DFT results

SiN2 in Pa-3, (001) surface, 6.7 Å film by DFT (PBEsol) → freestanding-film absorptance A(589 nm) 0.000 %, freestanding-film absorptance A(193 nm) 14.23 %
BSe in R-3m, sheet, 2 layers by r2SCAN+D3(BJ) → freestanding-film absorptance A(589 nm) 0.000 %, freestanding-film absorptance A(193 nm) 40.37 %
HgPH3 in P2_1/m, nanosheet, 2-layer stack by rVV10 → freestanding-film absorptance A(589 nm) 0.000 %, freestanding-film absorptance A(193 nm) 9.211 %
AlB3N2P2 in Cm, nanosheet, 2-layer stack by rev-vdW-DF2 → freestanding-film absorptance A(589 nm) 0.386 %, freestanding-film absorptance A(193 nm) 28.37 %
ordered W0.5Mo0.5STe in Pm, nanosheet, thickness 1 layer by r2SCAN+D3(BJ) → freestanding-film absorptance A(589 nm) 12.03 %, freestanding-film absorptance A(193 nm) 13.99 %
LiCaSb (001) surface in Pnma, 16.4-Å-thick slab by DFT (PBEsol) → freestanding-film absorptance A(589 nm) 13.77 %, freestanding-film absorptance A(193 nm) 16.10 %
ScAgSn (11-20) surface in P-6m2, 11.7-Å-thick slab by DFT (PBEsol) → freestanding-film absorptance A(589 nm) 19.77 %, freestanding-film absorptance A(193 nm) 12.84 %
HfSSe in P2_1/m, nanosheet, thickness 1 layer by HSE06+D3(BJ) → freestanding-film absorptance A(589 nm) 0.400 %, freestanding-film absorptance A(193 nm) 15.03 %
WMoSTe3 in P21/m, sheet, 2 layers by rev-vdW-DF2 → freestanding-film absorptance A(589 nm) 24.57 %, freestanding-film absorptance A(193 nm) 15.38 %
Zn2HfO4 (010) surface in Pbam, 14.4-Å-thick slab by HSE06 hybrid DFT → freestanding-film absorptance A(589 nm) 0.000 %, freestanding-film absorptance A(193 nm) 7.651 %
Mg2NF (001) surface in I4_1/amd, 10.0-Å-thick slab by r2SCAN meta-GGA → freestanding-film absorptance A(589 nm) 0.000 %, freestanding-film absorptance A(193 nm) 7.522 %
Rb2AuCuTe2, (100) film, about 8 Å thick (on the ordered crystal's own axes), with Tl for the outermost Rb by DFT (PBEsol) → freestanding-film absorptance A(589 nm) 9.768 %, freestanding-film absorptance A(193 nm) 7.282 %